DFT results

## the reaction IrCp(CO)2* → Ir(CO)2* + (Cp)* on Ir(111) precovered with 3.7 NH per nm², 1.61 nm² cell
optB88-vdW//rev-vdW-DF2 results
remark: the same calculation in rev-vdW-DF2 missed its lab check on clean surfaces' barriers; an adsorbate's ring lies on the surface, and has nearly left its metal; the layer has a lower arrangement that the search missed; the search may have missed a lower arrangement of the layer
activation barrier from the adsorbed reactant: 0.44 eV

## O-transfer step from adsorbed CF2O to the Rh(100) surface, CF2O* → CF2* + O*
r²SCAN+rVV10//rev-vdW-DF2 results
remark: the same calculation in rev-vdW-DF2 missed its lab check
activation barrier from the adsorbed reactant: 1.01 eV
energy of the transition state relative to the gas-phase reactant: -0.10 eV

## dissociation of adsorbed RuOF4 into adsorbed RuOF3 and F on Al-precovered Ru(0001) (13.8 Al atoms per nm²), supercell area of 1.02 nm²
r²SCAN+rVV10//rev-vdW-DF2 results
remark: the same calculation in rev-vdW-DF2 missed its lab check on clean surfaces' barriers; an adsorbed state may be short-lived; it may split as it lands; further bonds break past the saddle
activation barrier from the adsorbed reactant: 0.30 eV

## reaction Mo((CH3)3CN)2Cl2* → Mo(CH3C(CH2)(CH3)N)((CH3)3CN)Cl2* + H* on Mo(110) precovered with 2.3 (CH3)3CN per nm², supercell area of 1.75 nm²
rev-vdW-DF2 results
remark: this method missed its lab check on clean surfaces' barriers; it may split as it lands
activation barrier from the adsorbed reactant: 0.68 eV

## reaction Ni(tmeda)Cl2* → Ni(tmeda)Cl* + Cl* on Ni/Si-terminated NiSi(111) precovered with 5.2 CH3 per nm², 1.54 nm² cell, tmeda: tetramethylethylenediamine
RPBE//rev-vdW-DF2 results
remark: DFT didn't follow the whole path; may be bound too weakly, as this method favours another spin; the reactant is unbound in this method, so this means little
activation barrier from the adsorbed reactant: 1.56 eV

## the reaction NiCp(NO)* → Ni(Cp)* + NO* on Al/Ni-terminated NiAl(110) precovered with 4.3 C2H5 per nm², 0.94 nm² cell
r²SCAN+rVV10//rev-vdW-DF2 results
remark: the same calculation in rev-vdW-DF2 missed its lab check on clean surfaces' barriers; the layer rearranges into a higher form than its reference, and a lower one may exist; the barrier may be too high, as the path starts above the reactants' lowest state
activation barrier from the adsorbed reactant: 0.94 eV

## reaction Al(N(CH3)2)2(iPr-amd)* → Al(N(CH3)2)2* + iPr-amd* on Al/Cu-terminated θ-CuAl2(101), iPr-amd: N,N'-diisopropylacetamidinate
r²SCAN+rVV10//rev-vdW-DF2 results
remark: the same calculation in rev-vdW-DF2 missed its lab check; the surface itself rearranges; DFT didn't follow the whole path
activation barrier from the adsorbed reactant: 1.57 eV
energy of the transition state relative to the gas-phase reactant: -0.70 eV

## the reaction cyclo[CH2CH2CH2CHCH]* → cyclo[CH2CH2CHCHCH]* + H* on Al/Cu-terminated η2-CuAl(001) (axes b < c < a)
rev-vdW-DF2 results
remark: this method missed its lab check
activation barrier from the adsorbed reactant: 1.05 eV
energy of the transition state relative to the gas-phase reactant: -0.25 eV

## dissociation of adsorbed Al(C2H5)3F into adsorbed Al(C2H5)3 and F on the Al/Ru-terminated RuAl(110) surface
rev-vdW-DF2 results
remark: this method missed its lab check; a bond is so stretched that an adsorbate may be little more than its pieces
activation barrier from the adsorbed reactant: 0.28 eV

## H loss from Co(CH2CHCH2)(CO)3* to give Co(CH2CHCH)(CO)3* and H* on the Si-terminated (111) facet of CoSi2 already carrying 8.1 Cl adatoms per nm², supercell area of 1.49 nm²
rev-vdW-DF2 results
remark: this method missed its lab check on clean surfaces' barriers; the surface itself rearranges; the barrier may be too high, as the path starts above the reactants' lowest state; the layer rearranges into a higher form than its reference, and a lower one may exist
activation barrier from the adsorbed reactant: 2.01 eV

## Al(CH3)2BrCl(ads) → Al(CH3)2Br(ads) + Cl(ads) on Al-terminated D023-ZrAl3(110)
rev-vdW-DF2 results
remark: this method missed its lab check
activation barrier from the adsorbed reactant: 0.47 eV